DFT results

[r²SCAN] triclinic Ni10Co7Fe6Si7O40 [P1]: bulk modulus B = 201 GPa
[r2SCAN+U] monoclinic LaTi3O6 [P21/m]: net spin moment = 0.00 μB per atom